Computed values

When an ordered monolayer of the phosphonic acid C7H9O3P (R-PO(OH)2 → RPO3H* + H*, R = benzyl, H* on a surface anion) on unmodified ZrO2(-111) in the monoclinic phase (molecules packed at 2.25 per nm², 1 to a cell) is calculated with rev-vdW-DF2 (remark: not checked against measurements; protons moved, so the layer isn't quite the equation's product), the SAM formation energy per molecule vs the unfunctionalized surface and gas-phase precursor (negative if exothermic) is -3.83 eV and the reaction energy per unit area relative to the uncoated surface and gas-phase molecules (negative = favorable) is -8.6 eV/nm². When an ordered monolayer of the thiol C8H18S (R-SH → RS* + ½ H2, R = octyl) on bare (110) surface of RuAl (molecules packed at 3.19 per nm², 2 to a cell) is calculated with optB88-vdW on rev-vdW-DF2 geometries (remark: not checked against measurements; r2SCAN+rVV10's magnetism here may be an artefact), the SAM formation energy per molecule vs the unfunctionalized surface and gas-phase precursor (negative if exothermic) is -2.91 eV. When an ordered monolayer of the alkyne C10H18 (C-H* + R-C≡CH → C-CH=CHR*, R = octyl) on diamond(111), with one H on each top C atom (3.65 molecules per nm², 1 per cell) is calculated with BEEF-vdW on rev-vdW-DF2 geometries (remark: not checked against measurements), the SAM formation energy per molecule vs the unfunctionalized surface and gas-phase precursor (negative if exothermic) is -1.43 eV. We ran BEEF-vdW on rev-vdW-DF2 geometries on an ordered monolayer of the alkene C12H7F17 (Ge-H* + R-CH=CH2 → Ge-CH2CH2R*, R = 1H,1H,2H,2H-perfluorodecyl) on H-passivated Ge(111) surface with one H per top-layer Ge (molecules packed at 2.89 per nm², 2 to a cell) (remark: not checked against measurements) and found that its SAM formation energy per molecule vs the unfunctionalized surface and gas-phase precursor (negative if exothermic) is -1.98 eV. When an ordered monolayer of the thiol C11H25NS (R-SH → RS* + H*, R = 11-aminoundecyl, H* on a surface anion) on clean TiO2 anatase (101) (molecules packed at 3.45 per nm², 2 to a cell) is calculated with rev-vdW-DF2 (remark: not checked against measurements; protons moved, so the layer isn't quite the equation's product), the SAM formation energy per molecule vs the unfunctionalized surface and gas-phase precursor (negative if exothermic) is -1.67 eV and the reaction energy per unit area relative to the uncoated surface and gas-phase molecules (negative = favorable) is -5.7 eV/nm². We ran optB88-vdW on rev-vdW-DF2 geometries on an ordered monolayer of the thiol C4H10S (R-SH → RS* + ½ H2, R = butyl) on bare Re(0001) (5.08 molecules per nm², 1 per cell) (remark: not checked against measurements) and found that its SAM formation energy per molecule vs the unfunctionalized surface and gas-phase precursor (negative if exothermic) is -2.26 eV. We ran r2SCAN+rVV10 on rev-vdW-DF2 geometries on an ordered monolayer of the carboxylic acid C12H22O2 (R-COOH → RCOO* + ½ H2, R = undec-10-enyl) on bare Ru(0001) surface (molecules packed at 5.29 per nm², 1 to a cell) (remark: not checked against measurements) and found that its SAM formation energy per molecule vs the unfunctionalized surface and gas-phase precursor (negative if exothermic) is -2.23 eV and its work function of the bare surface is 5.16 eV. We ran optB88-vdW on rev-vdW-DF2 geometries on an ordered monolayer of the phosphonic acid C6H7O3P (R-PO(OH)2 → RPO3H* + H*, R = phenyl, H* on a surface anion) on clean rutile SnO2(110) (molecules packed at 2.33 per nm², 1 to a cell) (remark: not checked against measurements; sensitive to the slab's thickness; protons moved, so the layer isn't quite the equation's product) and found that its SAM formation energy per molecule vs the unfunctionalized surface and gas-phase precursor (negative if exothermic) is -4.10 eV. When an ordered monolayer of the amine C18H39N (R-NH2 → RNH2*, R = octadecyl) on clean wurtzite ZnO(10-10) (molecules packed at 2.98 per nm², 1 to a cell) is calculated with BEEF-vdW on rev-vdW-DF2 geometries (remark: not checked against measurements), the SAM formation energy per molecule vs the unfunctionalized surface and gas-phase precursor (negative if exothermic) is -2.24 eV. When an ordered monolayer of the amine C18H39N (R-NH2 → RNH2*, R = octadecyl) on bare Au(111) surface (molecules packed at 3.92 per nm², 2 to a cell) is calculated with rev-vdW-DF2 (remark: not checked against measurements; without the herringbone reconstruction; not every molecule is bonded to the surface), the SAM formation energy per molecule vs the unfunctionalized surface and gas-phase precursor (negative if exothermic) is -2.01 eV and the reaction energy per unit area relative to the uncoated surface and gas-phase molecules (negative = favorable) is -7.9 eV/nm². When an ordered monolayer of the amine C12H27N (R-NH2 → RNH2*, R = dodecyl) on bare Nb(110) surface (molecules packed at 3.72 per nm², 2 to a cell) is calculated with rev-vdW-DF2 (remark: not checked against measurements), the SAM formation energy per molecule vs the unfunctionalized surface and gas-phase precursor (negative if exothermic) is -1.90 eV, the reaction energy per unit area relative to the uncoated surface and gas-phase molecules (negative = favorable) is -7.1 eV/nm² and the work function of the bare surface is 4.68 eV. When an ordered monolayer of the sulfonic acid C12H26O3S (R-SO3H → RSO3* + ½ H2, R = dodecyl) on bare Ta(110) surface (molecules packed at 4.35 per nm², 1 to a cell) is calculated with rev-vdW-DF2 (remark: not checked against measurements), the SAM formation energy per molecule vs the unfunctionalized surface and gas-phase precursor (negative if exothermic) is -3.38 eV, the reaction energy per unit area relative to the uncoated surface and gas-phase molecules (negative = favorable) is -14.7 eV/nm² and the work function of the bare surface is 4.98 eV. We ran rev-vdW-DF2 on an ordered monolayer of the amine C4H11N (R-NH2 → RNH2*, R = butyl) on bare Pt(111) surface (molecules packed at 5 per nm², 1 to a cell) (remark: not checked against measurements) and found that its SAM formation energy per molecule vs the unfunctionalized surface and gas-phase precursor (negative if exothermic) is -1.24 eV, its reaction energy per unit area relative to the uncoated surface and gas-phase molecules (negative = favorable) is -6.2 eV/nm² and its work function of the bare surface is 5.99 eV. When an ordered monolayer of the alcohol C8H18O (R-OH → RO* + H*, R = octyl, H* on a surface anion) on uncoated beta-Ga2O3(010) (molecules packed at 4.37 per nm², 3 to a cell) is calculated with optB88-vdW on rev-vdW-DF2 geometries (remark: not checked against measurements; the uncoated surface has a lower, rebuilt form), the SAM formation energy per molecule vs the unfunctionalized surface and gas-phase precursor (negative if exothermic) is -2.69 eV. We ran rev-vdW-DF2 on an ordered monolayer of the alkyne C6H10 (R-C≡CH → RCC* + ½ H2, R = butyl) on bare Al(111) surface (molecules packed at 4.84 per nm², 1 to a cell) (remark: not checked against measurements; a thicker slab binds a little more weakly) and found that its SAM formation energy per molecule vs the unfunctionalized surface and gas-phase precursor (negative if exothermic) is -0.76 eV and its reaction energy per unit area relative to the uncoated surface and gas-phase molecules (negative = favorable) is -3.7 eV/nm². We ran r2SCAN+rVV10 on rev-vdW-DF2 geometries on an ordered monolayer of the thiol C12H10S (R-SH → RS* + H*, R = biphenyl-4-yl, H* on a surface anion) on bare (10-10) surface of AlN (molecules packed at 3.24 per nm², 1 to a cell) (remark: not checked against measurements) and found that its SAM formation energy per molecule vs the unfunctionalized surface and gas-phase precursor (negative if exothermic) is -3.96 eV.